transition-state theory on rev-vdW-DF2//r2SCAN+rVV10 run on low-cristobalite SiO2(101) with 4.9 single silanol groups per square nanometre, reaction O-TaCl4* + Si2H6 → O-TaHCl3* + SiH2(SiH3)Cl (ligand swap with a co-reactant; following O-H* + TaCl5 → O-TaCl4* + HCl; the grafted Ta is bonded to one O and one OH of the surface), A = 1.63 nm² per surface cell (remark: not checked against measurements) finished: common logarithm of the barrier-crossing frequency per free site, in s⁻¹, from the gas at 1 Torr and 100 °C = -7.2, common logarithm of the barrier-crossing frequency per free site, in s⁻¹, from the gas at 1 Torr and 200 °C = -5.3, common logarithm of the barrier-crossing frequency per free site, in s⁻¹, from the gas at 1 Torr and 300 °C = -4.0, common logarithm of the barrier-crossing frequency per free site, in s⁻¹, from the gas at 1 Torr and 400 °C = -3.1, log₁₀ of the first-order rate constant for reaction from the adsorbed state, in s⁻¹, at 100 °C = -2.2, log₁₀ of the first-order rate constant for reaction from the adsorbed state, in s⁻¹, at 200 °C = 0.7
transition-state theory on HSE06-D3(BJ)//r2SCAN+rVV10 run on H-terminated Si(110), reaction Si2H6(g) + H* → Si2H5* + H2(g) (exchange with a surface group; the molecule's Si atom gives one of its own H atoms to the leaving group, and takes the surface's) at a surface Si atom, A = 1.25 nm² per surface cell (remark: not checked against measurements) finished: common logarithm of the barrier-crossing frequency per free site, in s⁻¹, from the gas at 1 Torr and 400 °C = -9.7, common logarithm of the barrier-crossing frequency per free site, in s⁻¹, from the gas at 1 Torr and 600 °C = -6.5, common logarithm of the barrier-crossing frequency per free site, in s⁻¹, from the gas at 1 Torr and 800 °C = -4.4, common logarithm of the barrier-crossing frequency per free site, in s⁻¹, from the gas at 1 Torr and 1000 °C = -3.0, log₁₀ of the first-order rate constant for reaction from the adsorbed state, in s⁻¹, at 400 °C = -2.2, log₁₀ of the first-order rate constant for reaction from the adsorbed state, in s⁻¹, at 600 °C = 1.4
transition-state theory on rev-vdW-DF2//r2SCAN+rVV10 run on β-Si3N4(0001) with 6.0 NH2 and 6.0 NH per nm², reaction N-BCl2* + N2H4 → N-BCl(NHNH2)* + HCl (co-reactant's ligand exchange; following N-H* + BCl3 → N-BCl2* + HCl; the grafted B is bonded to one NH of the surface), 1.50 nm² cell (remark: r2SCAN+rVV10 missed its lab check on barriers; the products lie above the transition state) finished: common logarithm of the barrier-crossing frequency per free site, in s⁻¹, from the gas at 1 Torr and 200 °C = 4.7, common logarithm of the barrier-crossing frequency per free site, in s⁻¹, from the gas at 1 Torr and 300 °C = 4.0, common logarithm of the barrier-crossing frequency per free site, in s⁻¹, from the gas at 1 Torr and 400 °C = 3.5, log₁₀ of the first-order rate constant for reaction from the adsorbed state, in s⁻¹, at 100 °C = 5.9, log₁₀ of the first-order rate constant for reaction from the adsorbed state, in s⁻¹, at 200 °C = 7.4, log₁₀ of the first-order rate constant for reaction from the adsorbed state, in s⁻¹, at 300 °C = 8.4
transition-state theory on rev-vdW-DF2//r2SCAN+rVV10 run on clean Si(001)-(2×1), reaction NH3(g) → NH2* + H* (dissociative adsorption) at the two atoms of one dimer (bare Ge and bare Ge), A = 2.36 nm² per surface cell (remark: r2SCAN+rVV10 missed its lab check on barriers) finished: common logarithm of the barrier-crossing frequency per free site, in s⁻¹, from the gas at 1 Torr and 400 °C = 0.5, common logarithm of the barrier-crossing frequency per free site, in s⁻¹, from the gas at 1 Torr and 600 °C = 1.0, common logarithm of the barrier-crossing frequency per free site, in s⁻¹, from the gas at 1 Torr and 800 °C = 1.3, common logarithm of the barrier-crossing frequency per free site, in s⁻¹, from the gas at 1 Torr and 1000 °C = 1.5
transition-state theory on HSE06-D3(BJ)//r2SCAN+rVV10 run on InP(100)-(2×2), ending in P dimers with one H each, etch step *PH + HI(g) → I (on 1 P) + *PH-H (HI splitting its H-I bond), 1.39 nm² cell (remark: not checked against measurements; a lower path may exist) finished: log10 of the gas-surface reaction rate per open site in s⁻¹ at 1 Torr and 25 °C, gas phase as the initial state = -8.8, log10 of the gas-surface reaction rate per open site in s⁻¹ at 1 Torr and 250 °C, gas phase as the initial state = -3.9, log10 of the gas-surface reaction rate per open site in s⁻¹ at 1 Torr and 600 °C, gas phase as the initial state = -1.2, log10 of the first-order rate constant in s⁻¹ for reaction of the adsorbed reactant at 25 °C = -5.7, log10 of the first-order rate constant in s⁻¹ for reaction of the adsorbed reactant at 250 °C = 2.3, log10 of the first-order rate constant in s⁻¹ for reaction of the adsorbed reactant at 600 °C = 6.5
transition-state theory on RPBE//r2SCAN+rVV10 run on H-precovered 4H-SiC(000-1) surface with bilayer steps, bare only where the reaction needs open sites, reaction SiH4(g) → SiH3* + H* (dissociative adsorption) at two neighbouring atoms of a step's edge (bare Si and bare Si), A = 2.62 nm² per surface cell (remark: r2SCAN+rVV10 missed its lab check on barriers; a barrierless path may exist; a spin crossing wasn't calculated; a structure isn't fully relaxed; its electronic state is in doubt) finished: common logarithm of the barrier-crossing frequency per free site, in s⁻¹, from the gas at 1 Torr and 1100 °C = 2.5, common logarithm of the barrier-crossing frequency per free site, in s⁻¹, from the gas at 1 Torr and 1350 °C = 2.7, common logarithm of the barrier-crossing frequency per free site, in s⁻¹, from the gas at 1 Torr and 1600 °C = 2.9
transition-state theory on HSE06-D3(BJ)//r2SCAN+rVV10 run on clean Ge(111)-(2×2) adatom reconstruction, reaction Si2H6(g) → Si2H5* + H* (dissociative adsorption; Si2H5 goes to the Ge rest atom and H to the Ge adatom) at an adatom and the nearest rest atom (bare Ge and bare Ge), A = 1.66 nm² per surface cell (remark: r2SCAN+rVV10 missed its lab check on barriers; a lower path may exist) finished: common logarithm of the barrier-crossing frequency per free site, in s⁻¹, from the gas at 1 Torr and 300 °C = -0.6, common logarithm of the barrier-crossing frequency per free site, in s⁻¹, from the gas at 1 Torr and 400 °C = -0.2, common logarithm of the barrier-crossing frequency per free site, in s⁻¹, from the gas at 1 Torr and 500 °C = 0.0, log₁₀ of the first-order rate constant for reaction from the adsorbed state, in s⁻¹, at 300 °C = 4.6, log₁₀ of the first-order rate constant for reaction from the adsorbed state, in s⁻¹, at 400 °C = 5.5, log₁₀ of the first-order rate constant for reaction from the adsorbed state, in s⁻¹, at 500 °C = 6.2
transition-state theory on HSE06-D3(BJ)//r2SCAN+rVV10 run on Si(001)-2×1 with H background coverage around the reaction site and one Sb surface atom at the nearest like site not bonded to that site, reaction SiHCl3(g) → SiHCl2* + Cl* (dissociative adsorption) at the two atoms of one dimer (bare Si and bare Si), hydrogen-free antimony atom, 2.36 nm² lateral cell (remark: r2SCAN+rVV10 missed its lab check on barriers) finished: common logarithm of the barrier-crossing frequency per free site, in s⁻¹, from the gas at 1 Torr and 400 °C = 3.7, common logarithm of the barrier-crossing frequency per free site, in s⁻¹, from the gas at 1 Torr and 600 °C = 3.2, common logarithm of the barrier-crossing frequency per free site, in s⁻¹, from the gas at 1 Torr and 800 °C = 2.9, common logarithm of the barrier-crossing frequency per free site, in s⁻¹, from the gas at 1 Torr and 1000 °C = 2.7, log₁₀ of the first-order rate constant for reaction from the adsorbed state, in s⁻¹, at 400 °C = 10.8, log₁₀ of the first-order rate constant for reaction from the adsorbed state, in s⁻¹, at 600 °C = 11.0
transition-state theory on RPBE//r2SCAN+rVV10 run on α-AlF3(01-12) at the hexacoordinated surface site, ligand transfer F* + BCl3 → Cl* + BFCl2, which hands Cl to a top Al atom (originally bonded to 6 F; already with 2 Cl in place of as many F), surface area of 1.92 nm² per cell (remark: r2SCAN+rVV10 missed its lab check on barriers; a higher saddle may lie on the way; the barrier may be largely the molecule's release from another site; the products lie above the transition state; this method's largest rise lies between other states) finished: log10 of the gas-surface reaction rate per open site in s⁻¹ at 1 Torr and 150 °C, gas phase as the initial state = -27.7, log10 of the gas-surface reaction rate per open site in s⁻¹ at 1 Torr and 250 °C, gas phase as the initial state = -22.1, log10 of the gas-surface reaction rate per open site in s⁻¹ at 1 Torr and 350 °C, gas phase as the initial state = -18.3
transition-state theory on RPBE//r2SCAN+rVV10 run on otherwise clean GaN(10-10), strained by +3.0% in its plane, reaction NH3(g) + CH3* → NH2* + CH4(g) (exchange with a surface group; the molecule's H atom bonds to the surface group's C atom, and the rest of the molecule stays on the surface) at a surface Ga atom, a neighbouring N bears H, 1.40 nm² cell (remark: not checked against measurements) finished: common logarithm of the barrier-crossing frequency per free site, in s⁻¹, from the gas at 1 Torr and 700 °C = -1.0, common logarithm of the barrier-crossing frequency per free site, in s⁻¹, from the gas at 1 Torr and 900 °C = -0.4, common logarithm of the barrier-crossing frequency per free site, in s⁻¹, from the gas at 1 Torr and 1100 °C = 0.1, log₁₀ of the first-order rate constant for reaction from the adsorbed state, in s⁻¹, at 700 °C = 6.0, log₁₀ of the first-order rate constant for reaction from the adsorbed state, in s⁻¹, at 900 °C = 7.3, log₁₀ of the first-order rate constant for reaction from the adsorbed state, in s⁻¹, at 1100 °C = 8.2
transition-state theory on r2SCAN+rVV10 run on GaAs(110), with one OH on each top Ga and one H on each top As, etch step *AsH + HF(g) → F (on 1 Ga) + *AsH-H (HF splitting its H-F bond), surface area of 1.35 nm² per cell (remark: not checked against measurements; a higher saddle may lie on the way; the surface is metastable, as it has a lower form) finished: log10 of the gas-surface reaction rate per open site in s⁻¹ at 1 Torr and 250 °C, gas phase as the initial state = -4.9, log10 of the gas-surface reaction rate per open site in s⁻¹ at 1 Torr and 600 °C, gas phase as the initial state = -2.1, log10 of the first-order rate constant in s⁻¹ for reaction of the adsorbed reactant at 25 °C = -14.4, log10 of the first-order rate constant in s⁻¹ for reaction of the adsorbed reactant at 250 °C = -3.0, log10 of the first-order rate constant in s⁻¹ for reaction of the adsorbed reactant at 600 °C = 3.1